Computed values

HSE06 on r2SCAN geometries run on amorphous multicomponent oxide with In, Ga and Zn cations in a mole ratio of 3:1:1, In atom (bonded to 5 O; to 6 O without the defect; 2.48 Å from the defect) at an O vacancy with one H 2.9 Å away (charge -1; as H on metal; the missing O was bonded to 2 In, 1 Ga and 1 Zn; the metals nearest to the vacant site are In at 1.4 Å, Ga at 1.7 Å, In at 2.5 Å, Zn at 2.5 Å and In at 3.6 Å) (remark: such values missed their lab check, which had only other elements; a learned potential made the glass; metals trap two of the electrons, and in HSE06 such forms are almost never as stable as charge +1) finished: quadrupole coupling C_Q of ¹¹⁵In = -116 MHz
HSE06 on r2SCAN geometries run on amorphous multicomponent oxide with In, Ga and Zn cations in a mole ratio of 4:1:1, In atom (neighbours O at 2.08, 2.12, 2.18, 2.23 and 2.62 Å; H at 1.84 Å; nearest metal In at 2.96 Å; 1.84 Å from the defect) at an O vacancy holding one H (charge +1; as H on metal; the missing O was bonded to 3 In; nearest metals In at 2.1 Å, In at 2.2 Å, In at 2.9 Å, In at 3.7 Å and In at 3.7 Å) (remark: such values missed their lab check, which had only other elements; a learned potential made the glass) finished: quadrupole coupling C_Q of ¹¹⁵In = -238 MHz, field-gradient asymmetry η = 0.19
DFT-r2SCAN run on amorphous In-Ga-Zn oxide (In:Ga:Zn = 10:1:1), In atom (bonded to 5 O; 3.30 Å from the defect) at interstitial H (charge +1; as a hydroxyl; nearest metals In at 2.8 Å, In at 2.9 Å, In at 2.9 Å, In at 3.0 Å and In at 3.0 Å) (remark: such values missed their lab check, which had only other elements; a learned potential made the glass; includes a lasting rearrangement of the glass) finished: quadrupole coupling C_Q of ¹¹⁵In = 214 MHz, field-gradient asymmetry η = 0.51
DFT-r2SCAN run on amorphous In-Zn oxide (In:Zn = 1:3), In atom (with a share of the trapped electrons; neighbours O at 2.19, 2.23, 2.28, 2.35 and 2.39 Å; nearest metal Zn at 2.67 Å; 1.93 Å from the defect) at an O vacancy holding one H (charge -1; as H on metal; the missing O was bonded to 2 In and 2 Zn; nearest metals Zn at 1.9 Å, In at 1.9 Å, Zn at 2.1 Å, In at 2.4 Å and Zn at 2.7 Å) (remark: such values missed their lab check, which had only other elements; a learned potential made the glass; it may ionize in a larger cell; metals trap two of the electrons, and in HSE06 such forms are almost never as stable as charge +1) finished: quadrupole coupling C_Q of ¹¹⁵In = -269 MHz, field-gradient asymmetry η = 0.60
DFT-r2SCAN run on amorphous In-Ga-Zn oxide (In:Ga:Zn = 1:4:1), In atom (bonded to 5 O; 2.70 Å from the defect) at interstitial H (charge -1; as a hydroxyl; nearest metals Ga at 2.5 Å, Ga at 2.7 Å, In at 2.7 Å, In at 2.7 Å and Zn at 2.8 Å) (remark: such values missed their lab check, which had only other elements; a learned potential made the glass; metals trap two of the electrons, and in HSE06 such forms are almost never as stable as charge +1; includes a lasting rearrangement of the glass) finished: quadrupole coupling C_Q of ¹¹⁵In = 276 MHz, field-gradient asymmetry η = 0.27
DFT-r2SCAN run on amorphous In-Zn oxide (In:Zn = 2:1), In atom (bonded to 5 O; 2.54 Å from the defect) at an O vacancy (charge 0; the missing O was bonded to 3 In; nearest metals In at 1.9 Å, In at 2.0 Å, In at 2.5 Å, Zn at 3.0 Å and Zn at 3.1 Å) (remark: such values missed their lab check, which had only other elements; a learned potential made the glass) finished: quadrupole coupling C_Q of ¹¹⁵In = 218 MHz, field-gradient asymmetry η = 0.24
DFT-r2SCAN run on amorphous indium zinc oxide with an atomic In:Zn ratio of 1:1, In atom (bonded to 6 O; 3.70 Å from the defect) at an O vacancy holding two H (charge 0; as two H on metals; the missing O was bonded to 2 In and 2 Zn; nearest metals Zn at 2.0 Å, In at 2.1 Å, Zn at 2.5 Å, In at 2.7 Å and In at 3.4 Å) (remark: such values missed their lab check, which had only other elements; a learned potential made the glass; the structure isn't a minimum in HSE06) finished: quadrupole coupling C_Q of ¹¹⁵In = 159 MHz, field-gradient asymmetry η = 0.38
LAK on r2SCAN geometries run on amorphous multicomponent oxide with In, Ga and Zn cations in a mole ratio of 1:2:1, In atom (bonded to 5 O; to 6 O without the defect; 2.50 Å from the defect) at an O vacancy with two H 2.2 and 4.7 Å away (charge +2; as one H on metal and a hydroxyl; the missing O was bonded to 2 In, 1 Ga and 1 Zn; the metals nearest to the vacant site are Zn at 2.0 Å, Ga at 2.1 Å, In at 2.5 Å, In at 2.9 Å and Ga at 3.2 Å) (remark: such values missed their lab check, which had only other elements; a learned potential made the glass) finished: quadrupole coupling C_Q of ¹¹⁵In = -420 MHz
LAK on r2SCAN geometries run on amorphous indium gallium oxide with an atomic In:Ga ratio of 2:1, In atom (bonded to 6 O; 3.72 Å from the defect) at an O vacancy (charge +2; the missing O was bonded to 2 In and 1 Ga; nearest metals Ga at 1.9 Å, In at 2.5 Å, In at 2.8 Å, In at 3.2 Å and In at 3.6 Å) (remark: such values missed their lab check, which had only other elements; a learned potential made the glass; includes a lasting rearrangement of the glass) finished: quadrupole coupling C_Q of ¹¹⁵In = -152 MHz
LAK on r2SCAN geometries run on amorphous indium zinc oxide with an atomic In:Zn ratio of 5:1, In atom (bonded to 4 O; to 5 O without the defect; 2.47 Å from the defect) at an O vacancy (charge +2; the missing O was bonded to 4 In; nearest metals In at 2.0 Å, In at 2.5 Å, In at 2.9 Å, In at 3.0 Å and Zn at 3.2 Å) (remark: such values missed their lab check, which had only other elements; a learned potential made the glass; includes a lasting rearrangement of the glass) finished: quadrupole coupling C_Q of ¹¹⁵In = 183 MHz
LAK on r2SCAN geometries run on amorphous multicomponent oxide with In, Ga and Zn cations in a mole ratio of 2:3:1, In atom (neighbours O at 2.01, 2.07, 2.07, 2.24 and 2.44 Å; nearest metal Ga at 3.05 Å; 2.74 Å from the defect) at interstitial H (charge +1; as a hydroxyl; nearest metals Zn at 2.5 Å, Ga at 2.6 Å, In at 2.6 Å, In at 2.7 Å and In at 2.7 Å) (remark: such values missed their lab check, which had only other elements; a learned potential made the glass) finished: quadrupole coupling C_Q of ¹¹⁵In = 319 MHz, field-gradient asymmetry η = 0.50
DFT-r2SCAN run on amorphous In-Ga-Zn oxide (In:Ga:Zn = 2:1:3), In atom (neighbours O at 2.06, 2.09, 2.12, 2.19 and 2.44 Å; nearest metal Ga at 3.40 Å; 2.34 Å from the defect) at an O vacancy (charge +2; the missing O was bonded to 2 In and 2 Zn; nearest metals In at 2.3 Å, In at 2.6 Å, Zn at 2.7 Å, Zn at 3.0 Å and Zn at 3.1 Å) (remark: such values missed their lab check, which had only other elements; a learned potential made the glass; the sign means little, as η is near 1) finished: quadrupole coupling C_Q of ¹¹⁵In = -143 MHz, field-gradient asymmetry η = 0.97